Computed values

4H-SiC, nickel incorporated on the silicon sublattice, hexagonal Si position in the 4H lattice, charge q = -1, 3 unpaired e⁻ by HSE06 (partly with r²SCAN force constants) + T-matrix (remark: not checked against measurements; the defect's scattering is probably a little low; a charged defect's resonance can depend on the cell's size; leaves out scattering by the defect's spin or reorientation; from a small supercell, whose images affect the defect strongly) -> minimum resonant phonon-scattering frequency, sharp or broad, from the phase shifts δ(ω) 6.3 THz
Si₂N₂O in Cmc2₁, complex formed by antisite nitrogen on the oxygen sublattice and hydrogen in an interstitial position, charge-state-specific ground-state geometry by DD-r²SCAN (remark: the pair may not be bound; not checked against measurements) -> lowest eigenvalue of the elastic dipole tensor in charge state -2, with the Fermi level at the VBM (positive for lattice expansion) 4.3 eV, intermediate principal double-force moment of the defect (elastic dipole, positive = expansive), charge -2, Fermi level at the top of the valence band 8.1 eV, largest principal value of the elastic dipole tensor in charge state -2 with the Fermi level at the VBM (positive for lattice expansion) 22.6 eV
hydroxylated (101) surface of α-cristobalite SiO₂ with 4.9 single silanol groups nm⁻², etch step (*O)3Si(OH) + HF(g) + NH3(g) → (*O)3SiF + H2O(g) + NH3(g) (HF replacing OH, with NH3 as the proton's relay), cell area 1.63 nm² by transition-state theory on HSE06-D3(BJ)//r²SCAN+rVV10 (remark: r2SCAN+rVV10 missed its lab check on barriers; a higher saddle may lie on the way; other bonds change too; the products lie above the transition state; the saddle covers only a later part of the step) -> log10 of the surface reaction rate constant in s⁻¹ at 25 °C, from the adsorbed state -6.0, log10 of the surface reaction rate constant in s⁻¹ at 250 °C, from the adsorbed state 2.6, log10 of the surface reaction rate constant in s⁻¹ at 600 °C, from the adsorbed state 7.2
solution-phase reaction HOCl + SiH₃(GeH₃) → HCl + SiH₂(OH)(GeH₃) (solvent: water), non-ionized species at 1 mol·L⁻¹ in pure water, solvent not modeled explicitly by ωB97M-V/SMD//B3LYP-D4 (remark: checked against only a few measurements) -> reaction free energy at 25 °C -322.4 kJ/mol, ΔE_rxn (electronic) -329.6 kJ/mol
m-HfO₂, tungsten in an interstitial position, μ_tot(q = +2) = 0 μB, μ_tot(q = +1) = 1 μB by HSE06 (remark: such barriers missed their lab check, and real ones can be far lower) -> Eb,n (classical, CC diagram, q = +2 before capture) 0.09 eV, Marcus barrier for electron capture in charge state +2 0.04 eV
bilayer of a-Al₂O₃ on top of a-InGa₃Zn₂O₈, O atom (bonded to 1 H at 0.97 Å, 1 Zn at 2.01 Å and 1 Sn at 2.02 Å; bonded to the added H and Sn; 1.5 Å into the amorphous InGa3Zn2O8 from the interface) at Sn on Ga's site with added H (charge +2; 0.6 Å into the amorphous InGa3Zn2O8 from the interface) in a stack by r²SCAN ΔSCF on HSE06 geometries (remark: atoms' shifts narrowly missed their lab check; one small model of the interface; includes a wider rearrangement of the stack; an unsure alignment) -> oxygen 1s binding energy minus its average over the interior of the amorphous InGa₃Zn₂O₈ lacking the defect 1.08 eV
inward diffusion of H at the Cu(100) surface, the most weakly bound atom of an adsorbed layer of 15.4 H atoms/nm² (9 per cell), with the others left on the surface, from its most stable site on the surface to that up to 2.15 Å deep by rev-vdW-DF2 (remark: not checked against measurements; a lower minimum on the outer side makes the barrier from there higher; rough, as the saddle is mainly a motion of other atoms; the saddle leads to a state with another adatom moved) -> zero-point energy correction to the barrier -0.01 eV, frequency factor at 300 °C 7.6e+12 s⁻¹
GaN, complex formed by cadmium incorporated on the gallium sublattice and a gallium-site vacancy, μ_tot(q = +1) = 1 μB, μ_tot(q = 0) = 0 μB by r2SCAN (remark: the same atoms are lower as another defect) -> generalized coordinate change ΔQ, charge states +1/0 1.62 amu^½ Å, largest atom displacement on changing charge state, +1/0 0.11 angstrom
polar Pca2₁ ZrO₂ containing Sr on 6.25% of cation sites together with compensating O-site vacancies on 3.12% of O sites, (001) film, 0% biaxial strain, one Zr₃₀Sr₂O₆₂ SQS, lowest-barrier unconstrained switching path found, 32 f.u. by PBEsol (remark: not checked against measurements) -> energy barrier to polarisation reversal, ΔEb 26.0 meV per formula unit
Si–H bond-breaking reaction of silicon with HF in aqueous media (cluster model: SiH(SiH₃)₂–H), 1 extra explicit H2O, 1 M etchant, direct path, no adduct by B3LYP-D4/C-PCM (remark: this method missed its lab check) -> Gibbs free energy rise ΔG (25 °C, between the two barrier-defining points of ωB97M-V) 165.5 kJ/mol
amorphous Si₃N₄ bearing fluorine and NH in a rearranged geometry, one impact of a neutral 15 eV Ar atom, normal incidence, b(H) = 1.77 Å and b(N) = 1.30 Å, with H 0.7 Å above the top and N at it, Ts = 0 K by r²SCAN molecular dynamics (remark: not checked against measurements; one trajectory, not a mean; a learned potential made the glass) -> number of target bonds broken and not re-formed 0.00
bare Cu₂O (111) substrate, C atom (in C11H19O2; bonded to 4 C; one of 2 alike) of reacted 2,2,6,6-tetramethyl-3,5-heptanedione (enol) (split into C11H19O2 (on Cu) and H (on O)), surface coverage 0.81 nm⁻² by r²SCAN on r²SCAN+rVV10 geometries (remark: another termination may be more stable; the surface is metastable, as it has a lower form; includes a rearrangement of the slab; other products may be lower) -> ground-state partial charge on C from Bader analysis 0.08 e, atoms-in-molecules (AIM) charge on C with the core vacancy present and its charge counted -0.98 e, Bader electrons gained by the adsorbate upon core-hole creation (overestimates the charge transfer) 0.18
AuAl₂ in Fm3̄m, free-standing (100) slab, 1.7 nm thick,, 11-layer slab, Al-terminated on both sides by PBEsol + non-self-consistent spin-orbit coupling on rescaled r²SCAN geometries -> Fermi-level DOS per atom 0.409 states/(eV atom)
additional N atom in a-Ti₃₅Al₁₅N₅₀, in one cell, at the most stable site, with nearby atoms Al 1.98, Al 2.01, Ti 2.13, Ti 2.38, Ti 2.46, Ti 2.69, Ti 2.70 Å away, without zero-point energy by r2SCAN (remark: not checked against measurements; a learned potential made the glass) -> solution energy E_sol at the lowest-energy site (per atom, referenced to N₂ gas) -2.17 eV
α-Al2O3 in R-3c, interstitial Rh, in its lowest form at each charge by HSE06 (remark: not checked against measurements) -> E(+2/+1) - E_VBM 3.94 eV, dε(+2/+1)/dP, referenced to the VBM 1 meV/GPa, pressure derivative of the (+2/+1) level depth below the conduction-band minimum 50 meV/GPa
Ni₂Al₃ in P3̄m1, vacancy-assisted tin migration, solute Sn substituted for Ni plus an Ni vacancy as the starting pair, whose minimum-energy configuration has Sn on the Al site, rich conditions bounded by the pure elements or by vacancies forming spontaneously, ignoring competing phases by RPBE on r²SCAN geometries (remark: the same calculation in r2SCAN missed its lab check; an upper bound; diffusion in real samples may be far faster) -> Ni-rich activation energy for diffusion via equilibrium vacancies 3.12 eV, Al-rich activation energy for diffusion via equilibrium vacancies 1.63 eV
clean Ge(100)-p(2×2) with buckled dimers, Ru atom (bonded to 9 C, and to Ge of the surface) of intact adsorbed RuCp2, surface coverage 0.78 nm⁻² by HSE06 ΔSCF on r²SCAN+rVV10 geometries (remark: its lab check passed, but had no case like this; partly dissociated, with a bond stretched by over 18%; its calibration, in a metal, may not carry over; less sure for a transition metal in a compound) -> EB(Ru 3d5/2) (adsorbate-free surface E_vac = 0, calibrated to one experimental line) 285.37 eV
Si, complex formed by substitutional carbon and sodium in an interstitial position, μ_tot(q = 0) = 1 μB, μ_tot(q = -1) = 0 μB by HSE06 (remark: one charge is never the lowest (negative U); the pair isn't bound at some charges; such barriers missed their lab check, and real ones can be far lower) -> Eb,n (classical, CC diagram, q = 0 before capture) 0.14 eV, Marcus barrier for electron capture in charge state 0 0.06 eV, Eb (Marcus), hole capture, q = -1 0.36 eV
Ru(Me-amd)2(CO)2 adsorbed on Ru(0001) precovered with 5.0 CH3 per nm², 1.59 nm² cell, Me-amd: N,N'-dimethylacetamidinate by rev-vdW-DF2 -> maximum C–C bond distance in the adsorbate 1.50 angstrom, adsorbate Ru–C bond length 2.04 angstrom, adsorbate C–O bond length 1.27 angstrom
B1-phase GaN with Mg occupying 16.7% and Sn occupying 16.7% of cation sites, 0 GPa, Ga₃₂Mg₈Sn₈N₄₈ quasirandom supercell, single configuration by r2SCAN (remark: the same calculation in r2SCAN+rVV10 missed its lab check) -> energy difference from the wurtzite phase, E − E_wurtzite 606.4 meV per formula unit
oxidation of Si(OSiH₃)(SiH₃)₂-H at its Si-H bond by H₂SO₅ in aqueous solution (Si native oxide cluster model), one-step oxidation by 1 molar preassociated etchant with 3 added explicit waters by r²SCAN-D4/SMD//B3LYP-D4 (remark: this method missed its lab check; another saddle is lower in this method) -> activation free energy at 25 °C (largest rise from the reactants or any earlier minimum) 100.6 kJ/mol, log10 k (Eyring, per bond, k in s⁻¹, 25 °C, 1 M preassociated etchant) -4.8
a Ga dangling bond (backed by three N) near the interface of Al2SiO5 on GaN(0001), 0.9 Å into the GaN from interface 1, the Ga face, (0001), of GaN against Al2SiO5, total charge 0, reaction: among the atoms of Ga• + H2, a step that breaks H-H and forms Ga-H by r²SCAN+rVV10 + transition-state theory with a kT/h prefactor (remark: one path at one site in one model; a more direct path may be much lower; not checked against measurements) -> decadic logarithm of the forward rate constant in 1/s, corrected for zero-point energy, at 125 °C 7.4, decadic logarithm of the forward rate constant in 1/s, corrected for zero-point energy, at 400 °C 9.9
adlayer of RuCp on Al/Ru-terminated RuAl(110), A = 1.77 nm² by r²SCAN+rVV10//rev-vdW-DF2 (remark: not checked against measurements; at best metastable in rev-vdW-DF2; a forced packing, past saturation; the slab's lower magnetic state isn't used) -> mean reaction energy per adsorbate for forming the adlayer from Ru(s), CH₄(g) and H₂(g), at 4.5 nm⁻² 6.26 eV
O₂ adsorbed on the bare (110) facet of Nb, coverage 0.81 per nm², reacted: split into 2 × O (on Nb), 1 O-O bond opened by RPBE (remark: the same calculation in r2SCAN+rVV10 missed its lab check) -> reactive adsorption energy relative to the gas-phase molecule (negative = exothermic) -8.92 eV